First-principles data

According to r2SCAN meta-GGA, CsPaV2O7 (space group P4/mmm) has an avg. Bader vol. (Cs) of 32.2 Å^3, an avg. Bader vol. (Pa) of 14.8 Å^3, an avg. Bader vol. (V) of 7.2 Å^3 and an avg. Bader vol. (O) of 13.0 Å^3.
At the r²SCAN+rVV10 level, Pb$_{3}$SnI$_{2}$Br$_{6}$ (space group #12) shows an avg. Bader vol. (Pb) of 25.9 Å^3, an avg. Bader vol. (Sn) of 23.8 Å^3, an avg. Bader vol. (I) of 50.6 Å^3 and an avg. Bader vol. (Br) of 41.1 Å^3.
According to r²SCAN+U, the cesium cerium chloride Cs$_{5}$Ce$_{2}$Cl$_{12}$ (space group #12) has an avg. Bader vol. (Cs) of 38.4 Å^3, an avg. Bader vol. (Ce) of 18.3 Å^3 and an avg. Bader vol. (Cl) of 32.6 Å^3.
At the r2SCAN meta-GGA level, the silver aluminum sulfide Ag$_{9}$AlS$_{6}$ (space group #1) shows an avg. Bader vol. (Ag) of 18.8 Å^3, an avg. Bader vol. (Al) of 5.1 Å^3 and an avg. Bader vol. (S) of 23.4 Å^3.
According to r2SCAN meta-GGA, the hafnium boride HfB (space group #63) has an avg. Bader vol. (Hf) of 13.8 Å^3 and an avg. Bader vol. (B) of 12.0 Å^3.
At the r2SCAN meta-GGA level, intermetallic ScIrGa (space group #62) shows an avg. Bader vol. (Sc) of 10.7 Å^3, an avg. Bader vol. (Ir) of 25.8 Å^3 and an avg. Bader vol. (Ga) of 14.4 Å^3.
According to r2SCAN meta-GGA, the sodium zirconium sulfide Na$_{2}$ZrS$_{3}$ (space group #12) has an avg. Bader vol. (Na) of 9.0 Å^3, an avg. Bader vol. (Zr) of 12.5 Å^3 and an avg. Bader vol. (S) of 31.8 Å^3.
At the r²SCAN+rVV10 level, CdIn6Cl8 (space group R-3) shows an avg. Bader vol. (Cd) of 15.3 Å^3, an avg. Bader vol. (In) of 31.6 Å^3 and an avg. Bader vol. (Cl) of 29.3 Å^3.
According to r2SCAN meta-GGA, Sc11Ni4Ga9 (space group Cmmm) has an avg. Bader vol. (Sc) of 11.7 Å^3, an avg. Bader vol. (Ni) of 18.6 Å^3 and an avg. Bader vol. (Ga) of 23.8 Å^3.
At the r²SCAN+rVV10 level, intermetallic SrCaAg$_{2}$Bi$_{2}$ (space group #164) shows an avg. Bader vol. (Sr) of 21.1 Å^3, an avg. Bader vol. (Ca) of 14.9 Å^3, an avg. Bader vol. (Ag) of 26.0 Å^3 and an avg. Bader vol. (Bi) of 39.8 Å^3.
According to r2SCAN meta-GGA, the rubidium ytterbium hafnium fluoride RbYbHfF$_{7}$ (space group #63) has an avg. Bader vol. (Rb) of 27.2 Å^3, an avg. Bader vol. (Yb) of 14.6 Å^3, an avg. Bader vol. (Hf) of 9.6 Å^3 and an avg. Bader vol. (F) of 15.9 Å^3.
According to r2SCAN meta-GGA, intermetallic La$_{5}$Mg$_{4}$Ga$_{4}$ (space group #87) has an avg. Bader vol. (La) of 28.4 Å^3, an avg. Bader vol. (Mg) of 10.7 Å^3 and an avg. Bader vol. (Ga) of 40.5 Å^3.
At the r2SCAN meta-GGA level, intermetallic TiPdZn (space group #129) shows an avg. Bader vol. (Ti) of 12.6 Å^3, an avg. Bader vol. (Pd) of 19.3 Å^3 and an avg. Bader vol. (Zn) of 12.6 Å^3.
According to r²SCAN+U+rVV10, LiCo(CO3)2·4H2O (space group Cc) has an avg. Bader vol. (Li) of 3.1 Å^3, an avg. Bader vol. (Co) of 7.6 Å^3, an avg. Bader vol. (H) of 1.9 Å^3, an avg. Bader vol. (C) of 3.4 Å^3 and an avg. Bader vol. (O) of 17.0 Å^3.
According to r2SCAN meta-GGA, Ni2ZnP2 (space group C2/m) has an avg. Bader vol. (Ni) of 11.1 Å^3, an avg. Bader vol. (Zn) of 12.6 Å^3 and an avg. Bader vol. (P) of 15.0 Å^3.
At the r2SCAN meta-GGA level, A15 Mo$_{3}$Ga shows an avg. Bader vol. (Mo) of 15.5 Å^3 and an avg. Bader vol. (Ga) of 13.6 Å^3.
According to r2SCAN meta-GGA, Co5CuAl6 (space group Cmmm) has an avg. Bader vol. (Co) of 18.2 Å^3, an avg. Bader vol. (Cu) of 16.7 Å^3 and an avg. Bader vol. (Al) of 5.5 Å^3.
According to r2SCAN meta-GGA, TiVCP (space group P-6m2) has an avg. Bader vol. (Ti) of 8.4 Å^3, an avg. Bader vol. (V) of 8.5 Å^3, an avg. Bader vol. (C) of 12.2 Å^3 and an avg. Bader vol. (P) of 17.9 Å^3.
According to r2SCAN meta-GGA, SrNiRuB2 (space group I-4m2) has an avg. Bader vol. (Sr) of 18.6 Å^3, an avg. Bader vol. (Ni) of 12.6 Å^3, an avg. Bader vol. (Ru) of 17.7 Å^3 and an avg. Bader vol. (B) of 13.2 Å^3.
At the r2SCAN meta-GGA level, intermetallic Yb$_{2}$IrIn$_{8}$ (space group #123) shows an avg. Bader vol. (Yb) of 17.1 Å^3, an avg. Bader vol. (Ir) of 24.7 Å^3 and an avg. Bader vol. (In) of 24.8 Å^3.
At the r²SCAN+rVV10 level, MgCd2MnTe4 (space group Pmm2) shows an avg. Bader vol. (Mg) of 7.6 Å^3, an avg. Bader vol. (Cd) of 24.3 Å^3, an avg. Bader vol. (Mn) of 17.4 Å^3 and an avg. Bader vol. (Te) of 48.3 Å^3.
According to r²SCAN+rVV10, the rubidium silver cadmium selenide RbAgCdSe$_{2}$ (space group #67) has an avg. Bader vol. (Rb) of 29.2 Å^3, an avg. Bader vol. (Ag) of 24.5 Å^3, an avg. Bader vol. (Cd) of 19.7 Å^3 and an avg. Bader vol. (Se) of 34.7 Å^3.
According to r2SCAN meta-GGA, intermetallic YbPt$_{4}$Hg (space group #216) has an avg. Bader vol. (Yb) of 14.3 Å^3, an avg. Bader vol. (Pt) of 18.5 Å^3 and an avg. Bader vol. (Hg) of 20.1 Å^3.
At the r2SCAN meta-GGA level, Bi$_{2}$S$_{6}$O$_{21}$ (space group #2) shows an avg. Bader vol. (Bi) of 16.3 Å^3, an avg. Bader vol. (S) of 3.7 Å^3 and an avg. Bader vol. (O) of 15.6 Å^3.
According to r²SCAN+rVV10, AcSbOS$_{2}$ (space group #129) has an avg. Bader vol. (Ac) of 21.9 Å^3, an avg. Bader vol. (Sb) of 22.9 Å^3, an avg. Bader vol. (O) of 13.2 Å^3 and an avg. Bader vol. (S) of 28.4 Å^3.
At the r2SCAN meta-GGA level, intermetallic HfTiRu$_{2}$ (space group #225) shows an avg. Bader vol. (Hf) of 12.4 Å^3, an avg. Bader vol. (Ti) of 9.6 Å^3 and an avg. Bader vol. (Ru) of 20.4 Å^3.
According to r2SCAN meta-GGA, the sodium thulium scandium sulfide Na$_{3}$Tm$_{2}$ScS$_{6}$ (space group #12) has an avg. Bader vol. (Na) of 9.2 Å^3, an avg. Bader vol. (Tm) of 14.2 Å^3, an avg. Bader vol. (Sc) of 10.3 Å^3 and an avg. Bader vol. (S) of 31.6 Å^3.
According to r²SCAN+rVV10, the cesium strontium neptunium sulfide Cs$_{2}$Sr$_{2}$NpS$_{6}$ (space group #12) has an avg. Bader vol. (Cs) of 38.4 Å^3, an avg. Bader vol. (Sr) of 19.1 Å^3, an avg. Bader vol. (Np) of 17.3 Å^3 and an avg. Bader vol. (S) of 35.0 Å^3.
At the r2SCAN meta-GGA level, the lithium thallium lead fluoride LiTlPbF$_{6}$ (space group #149) shows an avg. Bader vol. (Li) of 3.0 Å^3, an avg. Bader vol. (Tl) of 15.2 Å^3, an avg. Bader vol. (Pb) of 22.4 Å^3 and an avg. Bader vol. (F) of 16.1 Å^3.
According to r2SCAN meta-GGA, NaAu(SO$_{4}$)$_{2}$ (space group #14) has an avg. Bader vol. (Na) of 9.1 Å^3, an avg. Bader vol. (Au) of 18.1 Å^3, an avg. Bader vol. (S) of 3.6 Å^3 and an avg. Bader vol. (O) of 15.9 Å^3.
At the r²SCAN+rVV10 level, the barium calcium tin antimonide Ba$_{2}$CaSn$_{2}$Sb$_{4}$ (space group #12) shows an avg. Bader vol. (Ba) of 30.1 Å^3, an avg. Bader vol. (Ca) of 15.8 Å^3, an avg. Bader vol. (Sn) of 28.3 Å^3 and an avg. Bader vol. (Sb) of 42.9 Å^3.
At the r2SCAN meta-GGA level, intermetallic Pd$_{3}$Pt$_{4}$Al$_{2}$ (space group #12) shows an avg. Bader vol. (Pd) of 15.3 Å^3, an avg. Bader vol. (Pt) of 18.8 Å^3 and an avg. Bader vol. (Al) of 5.7 Å^3.